Simulation summary

- amorphous Ga-Zn oxide (Ga:Zn = 5:1), Ga atom (neighbours O at 1.86, 1.91, 1.93, 1.99 and 2.18 Å; nearest metal Ga at 3.01 Å; 4.44 Å from the defect) at an O vacancy (charge +1; the missing O was bonded to 3 Ga; nearest metals Ga at 1.7 Å, Ga at 1.9 Å, Ga at 2.1 Å, Ga at 2.8 Å and Zn at 3.1 Å): HSE06 on r2SCAN geometries (remark: not checked against measurements; a learned potential made the glass; this method's Ga and In couplings were 30 to 70% too small in two measured radicals; the isotropic part lacks core polarization; this form is never the stable one in HSE06) isotropic ⁶⁹Ga hyperfine coupling 71.6 MHz, principal ⁶⁹Ga hyperfine value (smallest in size) 69.3 MHz, principal ⁶⁹Ga hyperfine value (middle in size) 69.6 MHz, principal ⁶⁹Ga hyperfine value (largest in size) 76.0 MHz
- amorphous phase of In-Ga-Zn-O with 1:1:4 cation stoichiometry, Ga atom (neighbours O at 1.79, 1.87, 1.87 and 1.90 Å; nearest metal Ga at 3.03 Å; 4.38 Å from the defect) at an O vacancy (charge +1; the missing O was bonded to 1 In, 1 Ga and 2 Zn; nearest metals Ga at 1.8 Å, Zn at 2.2 Å, In at 2.5 Å, Zn at 2.6 Å and Zn at 3.2 Å): LAK on r2SCAN geometries (remark: not checked against measurements; a learned potential made the glass; the isotropic part lacks core polarization; this form is never the stable one in HSE06) isotropic ⁶⁹Ga hyperfine coupling 107 MHz, principal ⁶⁹Ga hyperfine value (smallest in size) 101 MHz, principal ⁶⁹Ga hyperfine value (middle in size) 102 MHz, principal ⁶⁹Ga hyperfine value (largest in size) 117 MHz
- glassy Ga₂O₃, Ga atom (neighbours O at 1.82, 1.84, 1.88 and 1.88 Å; nearest metal Ga at 3.11 Å; 4.18 Å from the defect) at an O vacancy (charge +1; the missing O was bonded to 3 Ga; nearest metals Ga at 1.7 Å, Ga at 2.5 Å, Ga at 2.6 Å, Ga at 3.6 Å and Ga at 3.6 Å): r²SCAN (remark: not checked against measurements; a learned potential made the glass; this method's Ga and In couplings were 30 to 70% too small in two measured radicals; the isotropic part lacks core polarization; this form is never the stable one in HSE06) isotropic ⁶⁹Ga hyperfine coupling 83.0 MHz, principal ⁶⁹Ga hyperfine value (smallest in size) 80.2 MHz, principal ⁶⁹Ga hyperfine value (middle in size) 80.6 MHz, principal ⁶⁹Ga hyperfine value (largest in size) 88.3 MHz
- amorphous phase of In-Ga-Zn-O with 2:3:1 cation stoichiometry, Ga atom (neighbours O at 1.81, 1.82 and 1.83 Å; nearest metal Ga at 2.75 Å; 1.76 Å from the defect) at an O vacancy (charge +1; the missing O was bonded to 2 Ga and 1 Zn; nearest metals Ga at 1.8 Å, Ga at 1.8 Å, Zn at 2.7 Å, Ga at 3.5 Å and Zn at 3.5 Å): HSE06 on r2SCAN geometries (remark: not checked against measurements; a learned potential made the glass; this method's Ga and In couplings were 30 to 70% too small in two measured radicals; the isotropic part lacks core polarization; this form is never the stable one in HSE06) isotropic ⁶⁹Ga hyperfine coupling 645 MHz, principal ⁶⁹Ga hyperfine value (smallest in size) 587 MHz, principal ⁶⁹Ga hyperfine value (middle in size) 592 MHz, principal ⁶⁹Ga hyperfine value (largest in size) 754 MHz
- amorphous phase of In-Ga-Zn-O with 5:1:6 cation stoichiometry, Ga atom (neighbours O at 1.82, 1.90, 1.94 and 1.96 Å; H at 1.78 Å; nearest metal Zn at 3.11 Å; 1.78 Å from the defect) at interstitial H (charge 0; as H on metal; nearest metals Ga at 1.8 Å, Zn at 2.6 Å, Zn at 2.7 Å, Ga at 2.7 Å and In at 3.1 Å): r²SCAN (remark: a learned potential made the glass; this method's Ga and In couplings were 30 to 70% too small in two measured radicals; the isotropic part lacks core polarization; this form is never the stable one in HSE06) isotropic ⁶⁹Ga hyperfine coupling -145 MHz, principal ⁶⁹Ga hyperfine value (smallest in size) -119 MHz, principal ⁶⁹Ga hyperfine value (middle in size) -156 MHz, principal ⁶⁹Ga hyperfine value (largest in size) -161 MHz
- non-crystalline In-Ga oxide of metal composition In:Ga = 1:5, Ga atom (neighbours O at 1.81, 1.82 and 1.84 Å; nearest metal Ga at 2.74 Å; 2.36 Å from the defect) with the most spin in its sphere at an O vacancy (charge +1; the missing O was bonded to 3 Ga; nearest metals Ga at 1.8 Å, Ga at 2.2 Å, Ga at 2.4 Å, Ga at 3.4 Å and Ga at 3.5 Å): r²SCAN (remark: not checked against measurements; a learned potential made the glass; this method's Ga and In couplings were 30 to 70% too small in two measured radicals; the isotropic part lacks core polarization; this form is never the stable one in HSE06) isotropic ⁶⁹Ga hyperfine coupling 1089 MHz, principal ⁶⁹Ga hyperfine value (smallest in size) 1019 MHz, principal ⁶⁹Ga hyperfine value (middle in size) 1023 MHz, principal ⁶⁹Ga hyperfine value (largest in size) 1225 MHz
- amorphous In-Ga-Zn oxide (In:Ga:Zn = 1:4:1), Ga atom (neighbours O at 1.83, 1.85, 1.86 and 1.86 Å; nearest metal Zn at 2.77 Å; 2.6 Å from the defect) at interstitial H (charge 0; as H on metal; nearest metals Zn at 1.7 Å, Ga at 2.1 Å, Ga at 2.6 Å, Ga at 2.7 Å and Ga at 3.1 Å): r²SCAN (remark: a learned potential made the glass; this method's Ga and In couplings were 30 to 70% too small in two measured radicals; the isotropic part lacks core polarization; this form is never the stable one in HSE06) isotropic ⁶⁹Ga hyperfine coupling -22.8 MHz, principal ⁶⁹Ga hyperfine value (smallest in size) -21.9 MHz, principal ⁶⁹Ga hyperfine value (middle in size) -22.6 MHz, principal ⁶⁹Ga hyperfine value (largest in size) -23.7 MHz
- amorphous phase of In-Ga-Zn-O with 1:3:2 cation stoichiometry, Ga atom (neighbours O at 1.84, 1.84 and 1.87 Å; nearest metal Zn at 2.79 Å; 1.93 Å from the defect) with the most spin in its sphere at an O vacancy holding one H (charge 0; as H on metal; the missing O was bonded to 2 Ga and 1 Zn; nearest metals Zn at 1.4 Å, Ga at 1.9 Å, Ga at 2.3 Å, Zn at 3.1 Å and Zn at 3.7 Å): HSE06 on r2SCAN geometries (remark: not checked against measurements; a learned potential made the glass; this method's Ga and In couplings were 30 to 70% too small in two measured radicals; the isotropic part lacks core polarization; this form is never the stable one in HSE06) isotropic ⁶⁹Ga hyperfine coupling 1448 MHz, principal ⁶⁹Ga hyperfine value (smallest in size) 1371 MHz, principal ⁶⁹Ga hyperfine value (middle in size) 1374 MHz, principal ⁶⁹Ga hyperfine value (largest in size) 1599 MHz